Computed values

We ran SevenNet-l3i5+D3(BJ) (machine-learned potential) on Ba2GaTaO6 (space group Fm-3m) (remark: without LO-TO splitting) and found that its top zone-centre optical mode is 758 1/cm.

We ran DFT-PBE on WMoN2 (space group P-3m1) and found that its DOS near EF (about ±0.2 eV) is 0.454 states/eV per atom and its mean Fermi velocity ⟨vF⟩ is 7.190 10⁵ m/s.